## cubic NiSiGe (F-43m, #216)
r²SCAN results
density of states within about 0.2 eV of the Fermi energy: 0.302 states/eV per atom
average vF: 7.762 10⁵ m/s
Drude ħω_p (rms average over x, y and z): 6.167 eV
orientationally averaged ρλ figure of merit: 11.58 10⁻¹⁶ Ω m²

## tetragonal Cu2Mg2Ba (I4/mmm, #139), ε_[001] = -1.5%, uniaxial
GGA-PBEsol results
density of states within about 0.2 eV of the Fermi energy: 0.580 states/eV per atom
uniaxial normal stress (compression negative): -0.469 GPa

## orthorhombic ZrNbCN (Pmm2, #25)
r²SCAN-L results
density of states within about 0.2 eV of the Fermi energy: 0.243 states/eV per atom

## rhombohedral AlAu2La (R-3m, #166)
LDA results
density of states within about 0.2 eV of the Fermi energy: 0.800 states/eV per atom
average vF: 4.463 10⁵ m/s